First-principles data

Formula  System  Theory  Remark  Metastable transition level ε(+5/+4) measured from the VBM [eV]
monoclinic HfO2  C–Lu complex (C_O–Lu_Hf)  r2SCAN meta-GGA  the host may rearrange around C_O–Lu_Hf(+5); C_O–Lu_Hf(+5) may not be converged  2.03